First-principles data

Q: What does PBEsol give for AlPO4 (aluminium orthophosphate) (space group I-4) (at p = 8 GPa) (remark: doubtful)?
A: The lattice constant c is 7.586 Å.

Task: estimate the PBEsol result for ZnSiN2 (space group R-3m) (+2% biaxial strain in the (11-20) plane).
Answer: lattice constant c 15.18 Å, density 5.728 g/cm³, mean distance to the nearest neighbour 1.991 Å, shortest distance from N to its first shell of neighbours 1.913 Å, longest distance from N to its first shell of neighbours 1.958 Å and strain normal to the (11-20) plane -0.798 %

Q: What does r2SCAN give for BaCO3 (barium carbonate) (space group R3m) (remark: doubtful)?
A: The lattice constant c is 8.973 Å.

Q: What does PBEsol give for macedonite (lead(II) titanate) (at p = 12 GPa) (remark: doubtful)?
A: The lattice constant c is 3.884 Å and the change in volume is -8.966 %.
When PbTiO3 (tetragonal, P4mm) at ambient pressure is measured, a = 3.902, c = 4.147 Å.

Task: estimate the PBE+D3(BJ) result for Al2NP (space group R3m) ((0001) in-plane biaxial strain of -1.6%).
Answer: lattice constant c 17.51 Å, density 2.829 g/cm³, mean distance to the nearest neighbour 2.015 Å, shortest distance from P to its first shell of neighbours 2.236 Å, longest distance from P to its first shell of neighbours 2.334 Å and strain normal to the (0001) plane 0.851 %

Q: What does PBEsol give for Al2BAs3 (space group I-4m2) (remark: doubtful)?
A: The lattice constant c is 16.65 Å.

Task: estimate the PBEsol result for chalcopyrite AgGaS2 (space group I-42d) (remark: doubtful).
Answer: lattice constant c 10.49 Å
When AgGaS2 (I-42d) is measured, c = 10.28 Å.

Q: What does PBEsol give for IrO2 (space group P42/mnm) (-2.25% biaxial strain in the (100) plane)?
A: The lattice constant c is 3.083 Å, the density is 11.96 g/cm³, the mean distance to the nearest neighbour is 1.950 Å, the shortest distance from Ir to its first shell of neighbours is 1.950 Å, the longest distance from Ir to its first shell of neighbours is 1.973 Å and the strain normal to the (100) plane is 3.345 %.
As measured, unstrained IrO2 (P42/mnm) has a density of 11.7 g/cm³. As measured, unstrained IrO2 (rutile, P42/mnm) has a = 4.499, c = 3.146 Å.